Simulation summary

* monoclinic Nb₂MoVO₈ (Pm, no. 6): revTPSS mean density of states in a window of roughly ±0.4 eV centred on EF 0.477 states/eV per atom, spin polarization P close to the Fermi level 20.96 %, largest on-site spin moment 1.467 Bohr magnetons